Computed values

Formula & Symmetry & Method & Result \\
\hline
cesium silver strontium bromide Cs2Ag2SrBr6 & C2/m & r2SCAN+SOC & valence-band spin-splitting energy 0.00 meV; linear spin-splitting coefficient for holes 0.00 eV Å; energy separation of the spin-split conduction bands 0.00 meV; SOC-induced spin-splitting parameter α (conduction band) 0.00 eV Å \\
RbTl(BH4)2 & R-3m & r2SCAN+SOC & valence-band spin-splitting energy 0.00 meV; linear spin-splitting coefficient for holes 0.00 eV Å; energy separation of the spin-split conduction bands 0.00 meV; SOC-induced spin-splitting parameter α (conduction band) 0.00 eV Å \\
Y6O5F8 & C222 & r2SCAN+SOC & valence-band spin-splitting energy 0.00 meV; energy separation of the spin-split conduction bands 0.00 meV \\
potassium lithium rhenium oxide K2LiReO4 & I-4 & r2SCAN+SOC & valence-band spin-splitting energy 2 meV; energy separation of the spin-split conduction bands 270 meV \\
C14H13NO & Pc & r2SCAN+SOC & valence-band spin-splitting energy 0.00 meV; energy separation of the spin-split conduction bands 0.00 meV \\
potassium aluminum sulfide KAlS2 & C2/c & r2SCAN+SOC & valence-band spin-splitting energy 0.00 meV; linear spin-splitting coefficient for holes 0.00 eV Å; energy separation of the spin-split conduction bands 0.00 meV; SOC-induced spin-splitting parameter α (conduction band) 0.00 eV Å \\
Ce(TeO3)2 & P21/c & r2SCAN+SOC & valence-band spin-splitting energy 0.00 meV; linear spin-splitting coefficient for holes 0.00 eV Å; energy separation of the spin-split conduction bands 0.00 meV; SOC-induced spin-splitting parameter α (conduction band) 0.00 eV Å \\
sodium thallium sulfide NaTlS3 & Cm & r2SCAN+SOC & valence-band spin-splitting energy 13 meV; linear spin-splitting coefficient for holes 0.10 eV Å; energy separation of the spin-split conduction bands 230 meV \\
silver mercury rhodium fluoride AgHgRhF6 & P-31c & r2SCAN+SOC & valence-band spin-splitting energy 0.00 meV; linear spin-splitting coefficient for holes 0.00 eV Å; energy separation of the spin-split conduction bands 0.00 meV; SOC-induced spin-splitting parameter α (conduction band) 0.00 eV Å \\
Sr4SCl6 & P42/nmc & r2SCAN+SOC & valence-band spin-splitting energy 0.00 meV; linear spin-splitting coefficient for holes 0.00 eV Å; energy separation of the spin-split conduction bands 0.00 meV; SOC-induced spin-splitting parameter α (conduction band) 0.00 eV Å \\
calcium gallium phosphide Ca3Ga2P4 & Pnnm & r2SCAN+SOC & valence-band spin-splitting energy 0.00 meV; linear spin-splitting coefficient for holes 0.00 eV Å; energy separation of the spin-split conduction bands 0.00 meV; SOC-induced spin-splitting parameter α (conduction band) 0.00 eV Å \\
Na8GeSi6O18 & R-3m & r2SCAN+SOC & valence-band spin-splitting energy 0.00 meV; linear spin-splitting coefficient for holes 0.00 eV Å; energy separation of the spin-split conduction bands 0.00 meV; SOC-induced spin-splitting parameter α (conduction band) 0.00 eV Å \\
Ge3N4 & I-43d & r2SCAN+SOC & valence-band spin-splitting energy 0.00 meV; energy separation of the spin-split conduction bands 0.00 meV \\
C7H8KNO3 & P21/c & r2SCAN+SOC & valence-band spin-splitting energy 0.00 meV; linear spin-splitting coefficient for holes 0.00 eV Å; energy separation of the spin-split conduction bands 0.00 meV; SOC-induced spin-splitting parameter α (conduction band) 0.00 eV Å \\
C18H48Ge4Si & R3 & r2SCAN+SOC & valence-band spin-splitting energy 45 meV; energy separation of the spin-split conduction bands 0.00 meV \\
Sr7Ca2Al3O12F3 & P1 & r2SCAN+SOC & valence-band spin-splitting energy 0.00 meV; energy separation of the spin-split conduction bands 0.00 meV \\